DFT results

| Compound | Theory | E_form [eV per atom] | expt. |
|---|---|---|---|
| rock-salt boron phosphide | WC | 0.57 | BP (phase not stated): formation enthalpy -27.6 kcal/mol (298 K, crystalline, fluorine bomb calorimetry) |